Calculations on Ra2PbTeO6 (space group Fm-3m) with PET-MAD-S 1.6 (machine-learned potential) yield a vL (polycrystal) of 4.225 km/s, a polycrystalline shear wave velocity of 2.016 km/s and a ΘD (elastic) of 262.3 K.

With GGA-PBEsol, we obtain for Ra₂ScSbO₆ (space group Fm-3m, cubic) a vL (polycrystal) of 5.724 km/s, a polycrystalline shear wave velocity of 3.355 km/s and a ΘD (elastic) of 456.7 K.

With rigid-ion Morse (force field), we obtain for ordered Sr₀.₇₅Ca₀.₂₅O (space group Pm-3m, cubic) a vL (polycrystal) of 5.530 km/s, a polycrystalline shear wave velocity of 3.112 km/s and a ΘD (elastic) of 407.5 K.

With GGA-PBEsol, we obtain for Ba₄La₄Sb₃As (space group Amm2, orthorhombic) (remark: doubtful: it relaxed to a cell whose proportions differ from the given one's by over 8%) a vL (polycrystal) of 3.039 km/s, a polycrystalline shear wave velocity of 1.601 km/s and a ΘD (elastic) of 162.3 K.

In the lab, Ni (Fm-3m) shows a longitudinal speed of sound of 5850 m/s, a transverse speed of sound of 3.15 km/s (298 K, isotropic average from elastic moduli) and a Debye temperature of 390 K (295 K). With MACE-MPA-0 (machine-learned potential), we obtain for Ni a vL (polycrystal) of 6.195 km/s, a polycrystalline shear wave velocity of 3.261 km/s and a ΘD (elastic) of 489.3 K.

Calculations on Fe₂CoNi₃ (space group Cmmm, orthorhombic) with GGA-PBEsol yield a vL (polycrystal) of 6.381 km/s, a polycrystalline shear wave velocity of 3.476 km/s and a ΘD (elastic) of 524.2 K.

Calculations on In₃GaAl₆As₆Sb₄ (space group C2, monoclinic) with PET-OMat-S+D3(BJ) (machine-learned potential) yield a vL (polycrystal) of 4.564 km/s, a polycrystalline shear wave velocity of 2.503 km/s and a ΘD (elastic) of 277.1 K.

With GGA-PBEsol, we obtain for Cs₈S₂TeSe (space group C2/m, monoclinic) (remark: doubtful: it relaxed to a cell whose proportions differ from the given one's by over 8%) a vL (polycrystal) of 2.311 km/s, a polycrystalline shear wave velocity of 1.151 km/s and a ΘD (elastic) of 106.2 K.

Calculations on zinc-blende BaS with GGA-PBEsol yield a vL (polycrystal) of 3.232 km/s, a polycrystalline shear wave velocity of 1.046 km/s and a ΘD (elastic) of 102.0 K.

With GGA-PBEsol, we obtain for TaVCuPtPd₁₂ (space group Immm, orthorhombic) a vL (polycrystal) of 5.020 km/s, a polycrystalline shear wave velocity of 2.482 km/s and a ΘD (elastic) of 341.0 K.

With r2SCAN meta-GGA, we obtain for Fe₃PtNi₄ (space group Cmmm, orthorhombic) a vL (polycrystal) of 5.652 km/s, a polycrystalline shear wave velocity of 3.000 km/s and a ΘD (elastic) of 439.2 K.

In experiments on PbSe (Fm-3m), the longitudinal speed of sound is 3200 m/s (300 K, ultrasonic pulse-echo), the transverse speed of sound is 1750 m/s (300 K, ultrasonic pulse-echo) and the Debye temperature is 156 K (0 K). With MACE-MPA-0 (machine-learned potential), we obtain for clausthalite (PbSe) a vL (polycrystal) of 3.047 km/s, a polycrystalline shear wave velocity of 1.673 km/s and a ΘD (elastic) of 178.3 K.